We ran r²SCAN on interstitial H near the interface of SiO2 on relaxed Si0.25Ge0.75(001) (1.5 Å from interface 2 in a-SiO2, bonded to 1 O for q = +1 and to 1 Si for q = -1) (remark: one site in one model; the H stays a proton, with its electrons on the stack's own atoms; the same calculation in HSE06 missed its lab check) and found that its transition level above valence band of Si0.25Ge0.75 (+1/0) is 0.06 eV.